Computed values

We ran DFT (PBEsol) on Cd5MnPt6 (Immm) and found that its magnetic moment per atom is 0.4 μ_B/atom.
When ScMn3Pd12 (P4/mmm) is calculated with rMS-RPBEl, the magnetic moment per atom is 0.9 μ_B/atom.
When Hf2TiMoO8 (C2/m) is calculated with DFT (r2SCAN), the magnetic moment per atom is 0.2 μ_B/atom.
When tetragonal Fe-Pt-Hg compound FePt$_6$Hg (P4/mmm) is calculated with vdW-DF-C09, the magnetic moment per atom is 0.5 μ_B/atom.
We ran DFT (PBEsol) on MoMn2AlB4 (Pmmm) and found that its magnetic moment per atom is 0.3 μ_B/atom.
We ran DFT (r2SCAN) on Ti2CuAl3 (P63/mmc) (+1.2% shear strain between [11-20] and [0001]) and found that its magnetic moment per atom is 0.3 μ_B/atom.
When cubic Ba$_2$SrCoSe$_6$ (barium strontium cobalt selenide) (Fm$\bar{3}$m) is calculated with BLYP, the magnetic moment per atom is 0.1 μ_B/atom.
When Mn2CrTe6 (C2/m) is calculated with DFT (LDA), the magnetic moment per atom is 0.9 μ_B/atom.
When rhombohedral CrP$_2$Se$_6$ (R3) is calculated with rev-vdW-DF2, the magnetic moment per atom is 0.2 μ_B/atom.
We ran v2-sregTM on L21 AlCo$_2$Mn and found that its magnetic moment per atom is 1.0 μ_B/atom. In experiments on it, the saturation moment per atom is 1 μB.
We ran DFT (PBEsol) on monoclinic Ni-Au compound NiAu$_2$ (C2/m) (8 GPa) and found that its magnetic moment per atom is 0.1 μ_B/atom.
We ran DFT (LDA) on Ca2RhZnO6 (C2/m) (at 5 GPa) and found that its magnetic moment per atom is 0.2 μ_B/atom.
We ran WC on CsCl-type CoFe (+1.6% strain applied along the [001] axis) and found that its magnetic moment per atom is 2.2 μ_B/atom. As measured, unstrained CoFe (Pm-3m) has a saturation moment per atom of 2.5 μB (0 K).
We ran TASK on monoclinic C$_{14}$H$_{24}$CoN$_2$O$_{15}$As$_4$ (C2/c) and found that its magnetic moment per atom is 0.0 μ_B/atom.
When trigonal Fe$_5$Si (iron silicide) (P$\bar{3}$m1) (under biaxial strain of +0.5% in the (0001) plane) is calculated with r²SCAN+rVV10, the magnetic moment per atom is 2.1 μ_B/atom.
We ran TASK on orthorhombic Fe-Pt-Pd-Ni compound Fe$_4$PtPdNi$_2$ (Cmmm) (2.5 GPa) and found that its magnetic moment per atom is 1.8 μ_B/atom.